| crystal | symmetry | case | method | remark | result |
|---|---|---|---|---|---|
| AuCr4GaS8 | F-43m | cobalt incorporated on the gold sublattice (Co_Au), substituted fraction x = 1/4 | DFT-PBEsol | not the ground state | substitution energy 0.00 eV |
| MnAgAl2 | P4/mmm | - | HISS | - | density of states within about 0.4 eV of the Fermi level 0.229 states/eV per atom; spin polarisation near the Fermi level -1.99 %; largest spin moment on one atom 3.735 μB |
| IST(100) | Immm | 6.5 Å thick | DFT-r2SCAN | - | surface energy 0.47 J/m2 |
| Li2YO6I(11-20) | R-3 | 5.1 Å thick | HISS | - | electron affinity 4.03 eV |